{"formula": "cesium barium chromium fluoride (CsBaCrF6)", "sg": "P3m1, no. 156", "xc": "r²SCAN+U", "remark": "the magnetic order is undecided", "net moment [μB per atom]": 0.33}
{"formula": "lithium nickel nitride (Li4NiN2)", "sg": "Cm, no. 8", "xc": "r2SCAN", "net moment [μB per atom]": 0.29}
{"formula": "cesium silver fluoride (Cs2Ag2F9)", "sg": "C2/m, no. 12", "xc": "r2SCAN", "net moment [μB per atom]": 0.00}
{"formula": "Br7 Sb1 Se2", "sg": "P21/m, no. 11", "xc": "r²SCAN+D4", "net moment [μB per atom]": 0.00}
{"formula": "samarium palladium antimonide (SmPd2Sb2)", "sg": "P4/nmm, no. 129", "xc": "r2SCAN", "remark": "4f moments left out", "net moment [μB per atom]": 0.00}
{"formula": "Tm-In compound TmIn", "sg": "Pm-3m, no. 221", "xc": "r2SCAN", "remark": "4f moments left out", "net moment [μB per atom]": 0.00}
{"formula": "Br1 Hf1 Lu2 N3", "sg": "R-3m, no. 166", "xc": "r²SCAN+rVV10", "net moment [μB per atom]": 0.00}
{"formula": "lanthanum iridium silicide (LaIrSi)", "sg": "I41md, no. 109", "xc": "r2SCAN", "net moment [μB per atom]": 0.00}
{"formula": "Ag2PbSnI6", "sg": "R3", "xc": "r²SCAN+rVV10", "net moment [μB per atom]": 0.00}
{"formula": "copper manganese oxide (Cu2Mn3O8)", "sg": "C2/m, no. 12", "xc": "PBE+U", "net moment [μB per atom]": 0.54}
{"formula": "Br1 S1 Sc1", "sg": "P3m1, no. 156", "xc": "r²SCAN+rVV10", "net moment [μB per atom]": 0.00}
{"formula": "PdPtI4", "sg": "P-1", "xc": "r²SCAN+rVV10", "net moment [μB per atom]": 0.00}
{"formula": "TlReSe2", "sg": "R3", "xc": "r²SCAN+rVV10", "net moment [μB per atom]": 0.00}
{"formula": "Cl4 Fe2 O3 Ru1", "sg": "Immm, no. 71", "xc": "r²SCAN+U+rVV10", "net moment [μB per atom]": 0.00}
{"formula": "barium iridium aluminum silicide (BaIrAl4Si2)", "sg": "P4/mmm, no. 123", "xc": "PBE", "net moment [μB per atom]": 0.00}
{"formula": "iron chromium oxide (Fe3Cr7O16)", "sg": "Pm, no. 6", "xc": "r²SCAN+U", "net moment [μB per atom]": 0.15}